First-principles data

B20 NiSi, +4.5% shear strain between [001] and [110] / PET-OMat-S (machine-learned potential) / ΔE vs. the undeformed cell: 3.625 meV/atom / shear component of the stress tensor: 2.260 GPa
In₆N₅As in P31m, -2.4% uniaxial strain along [11-20], other dimensions held / r2SCAN / ΔE vs. the undeformed cell: 6.187 meV/atom / σ_uniaxial (tensile > 0): -4.593 GPa
Cd4Te3Se in P-43m, -0.8% biaxial strain in the (001) plane / PET-MAD-S 1.6 (machine-learned potential) / ΔE vs. the undeformed cell: 0.518 meV/atom / average in-plane stress (tensile positive): -0.303 GPa
GdOCl in P4/nmm, -1.5% uniaxial strain along [001] / SevenNet-0 (machine-learned potential) / ΔE vs. the undeformed cell: 0.370 meV/atom / σ_uniaxial (tensile > 0): -0.449 GPa